With DFT-r2SCAN, we obtain for a substitutional silver atom (AgGe) in germanium (at the measured lattice, charge +1, atom: Ge with 4 Ge at 2.45 to 2.48 Å, 4.0 Å from the defect) (remark: the ground state's spin is unsure) a Bader charge of Ge (ground state) of 0.01 e and a change in the Bader charge of Ge (from the perfect crystal) of 0.01 e.